Simulation summary

[PBEsol] La2GeSiO7 in Cm: B_0 = 108 GPa
[MACE-MPA-0 (machine-learned potential)] Ba4Se3O in Pm-3m: B_0 = 42 GPa